Computed values

Task: estimate the r2SCAN with HSE06 band edges result for the V_Sr defect in Sr3Ga2O6 (space group I4/mmm, No. 139) (reduced coordinates (0, 0, 0.18), position 4e) (remark: further charges may be stable).
Answer: transition level above valence band (-1/-2) 0.82 eV and transition level below conduction band (-1/-2) 2.03 eV

Q: What does r2SCAN meta-GGA give for Sr2Sn(100) (space group Pnma, No. 62) (terminated by Sr over Sr)?
A: The empty surface states below conduction bottom is 0.24 eV and the tensile surface stress averaged over directions is 0.3 N/m.

Q: What does r2SCAN+rVV10 with HSE06 band edges give for the Mg_In defect in In2Te2Se (space group Cc, No. 9) (under growth conditions most conducive to the defect, on the 4a site at (0, 0.09, 0))?
A: The formation energy with Fermi level at valence band top (charge +1) is 1.94 eV, the formation energy with Fermi level at valence band top (charge 0) is 1.62 eV and the formation energy with Fermi level at valence band top (charge -1) is 1.67 eV.

Q: What does HSE06 hybrid DFT give for the Se_As defect in In3AsSe6 (space group P-1, No. 2)?
A: The transition level above valence band (+1/0) is 0.68 eV, the transition level below conduction band (+1/0) is 0.73 eV, the transition level above valence band (0/-1) is 0.90 eV and the transition level below conduction band (0/-1) is 0.51 eV.